Compound, Case, Functional, Remark, ¹⁷O C_Q [MHz]
amorphous In2O3 (a-In2O3), "O atom (bonded to 4 In at 2.08 to 2.28 Å) (the lower in coupling of 2 such), quenched sample no. 7, free of defects", HSE06 on r2SCAN geometries, "such values missed their lab check; a learned potential made the glass; the sign means little, as η is near 1", -2.32